Simulation summary

C16H15ClN2OS [P-1] | r²SCAN+rVV10 | electron density of states mass 8.9 m_e | effective density of conduction states at 300 K 6.7e+20 per cm³ | distance to the next conduction band 0.11 eV | hole mass 26 m_e | hole density of states mass 11 m_e | effective density of valence states at 300 K 9.1e+20 per cm³
C16H20S2 [C222_1] | r²SCAN+rVV10 | electron density of states mass 3.2 m_e | effective density of conduction states at 300 K 1.4e+20 per cm³ | distance to the next conduction band 0.00 eV | hole mass 9.3 m_e | hole density of states mass 8.8 m_e | effective density of valence states at 300 K 6.5e+20 per cm³
CdGaON [Pca2_1] | r2SCAN | electron density of states mass 0.15 m_e | effective density of conduction states at 300 K 1.5e+18 per cm³ | distance to the next conduction band 3.66 eV | hole mass 1.5 m_e | hole density of states mass 2.4 m_e | effective density of valence states at 300 K 9.2e+19 per cm³
C13H15NO [P-1] | r²SCAN+rVV10 | electron density of states mass 3.1 m_e | effective density of conduction states at 300 K 1.4e+20 per cm³ | distance to the next conduction band 0.16 eV | hole mass 8.8 m_e | hole density of states mass 10 m_e | effective density of valence states at 300 K 8.1e+20 per cm³
CoGaRhO4 [P4_122] | r²SCAN+U | electron density of states mass 2.8 m_e | effective density of conduction states at 300 K 1.2e+20 per cm³ | distance to the next conduction band of its spin 0.00 eV | hole mass 5.3 m_e | hole density of states mass 7.8 m_e | effective density of valence states at 300 K 5.4e+20 per cm³
Cs2NaAmBr6 [Fm-3m] | r²SCAN+rVV10 | electron density of states mass 2.5 m_e | effective density of conduction states at 300 K 1e+20 per cm³ | distance to the next conduction band of its spin 3.48 eV | distance to the conduction bottom of the other spin 2.65 eV | hole mass 5.4 m_e | hole density of states mass 7.2 m_e
LuGaTeO6 [P312] | r2SCAN | electron density of states mass 0.42 m_e | effective density of conduction states at 300 K 6.9e+18 per cm³ | distance to the next conduction band 3.48 eV | hole mass 5.4 m_e | hole density of states mass 16 m_e | effective density of valence states at 300 K 1.6e+21 per cm³
CsBeUN3 [P21/m] | r2SCAN | electron density of states mass 4.8 m_e | effective density of conduction states at 300 K 2.6e+20 per cm³ | distance to the next conduction band 0.18 eV | hole mass 1.7 m_e | hole density of states mass 3.0 m_e | effective density of valence states at 300 K 1.3e+20 per cm³
Cu2TeBr6 [R-3] | r²SCAN+rVV10 | electron density of states mass 1.8 m_e | effective density of conduction states at 300 K 6.1e+19 per cm³ | distance to the next conduction band 0.18 eV | hole mass 4.1 m_e | hole density of states mass 13 m_e | effective density of valence states at 300 K 1.2e+21 per cm³
Bi4O5F2 [P-1] | r2SCAN | electron density of states mass 1.6 m_e | effective density of conduction states at 300 K 5.1e+19 per cm³ | distance to the next conduction band 0.32 eV | hole mass 1.1 m_e | hole density of states mass 1.8 m_e | effective density of valence states at 300 K 6.3e+19 per cm³
C10H8BrN [P2_1/c] | r²SCAN+rVV10 | electron density of states mass 2.4 m_e | effective density of conduction states at 300 K 9.5e+19 per cm³ | distance to the next conduction band 0.00 eV | hole mass 12 m_e | hole density of states mass 8.9 m_e | effective density of valence states at 300 K 6.6e+20 per cm³
AcNpTiO6 [P312] | r2SCAN | electron density of states mass 7.6 m_e | effective density of conduction states at 300 K 5.3e+20 per cm³ | distance to the next conduction band of its spin 0.10 eV | distance to the conduction bottom of the other spin 0.56 eV | hole mass 14 m_e | hole density of states mass 5.4 m_e